At the hybrid DFT (HSE06) level, the (110) surface of TiPdNiAl [F-43m] (8.5 Å film) shows a density of states within about 0.2 eV of the Fermi energy of 0.441 states/eV per atom.
According to DFT (LDA), the (11-20) surface of IrB3 [P63/mmc] (7.3 Å film) has a density of states within about 0.2 eV of the Fermi energy of 0.452 states/eV per atom.
At the HISS level, a film with its surfaces parallel to the (001) planes of Ni3Bi2Te2 (~12 Å thick, indexed on the ordered crystal's axes, outermost Bi replaced by As) shows a density of states within about 0.2 eV of the Fermi energy of 0.372 states/eV per atom.
At the DFT (r2SCAN) level, a (11-20) film of HfN (about 8 Å thick, with Ti for the outermost Hf) shows a density of states within about 0.2 eV of the Fermi energy of 0.383 states/eV per atom.